With DFT (PBE), we obtain for the (211) surface plane of RhLa2 [I4/mcm] a surface energy σ of 0.48 J/m2.
With DFT (PBEsol), we obtain for RbAcMo2O8 [I-4] a formation energy of -2.47 eV/atom.
With r2SCAN meta-GGA, we obtain for SiO2: α-quartz with 1 N and 3 O added, in charge state −1, structure 2f1f37 a net change in energy since the start of -2.13 eV.
Calculations on the (21-1) surface plane of Ag7CuPd2 [Pm] with r2SCAN meta-GGA (remark: on the first side of (21−1), nearest to Cu and Pd) yield a dissociative chemisorption energy of H2 with fragments on neighbouring sites at the r²SCAN level of -0.45 eV.
With r2SCAN meta-GGA, we obtain for Si: silicon with 3 Si and 1 H added, in charge state +1, structure f4a220 a net change in energy since the start of -0.86 eV.
Calculations on MgCaSrAs2 [Cmc21] with r2SCAN+rVV10 yield a magnetic moment per atom of 0.00 μB per atom.
Calculations on NiLa2I [Pnma] with a learned potential, on a structure that the potential relaxed and DFT didn't yield a volume after relaxation with a machine-learning interatomic potential instead of DFT of 29.30 Å3/atom, a formation energy from a machine-learning potential on its own relaxed structure without DFT relaxation of -0.744 eV/atom and a ΔE_MLIP vs. competing phases (MLIP-relaxed, not DFT-relaxed) of 53 meV atom⁻¹.
Calculations on TlRuLa2 [P4/mmm] with r2SCAN+rVV10 yield a formation energy of -0.34 eV/atom.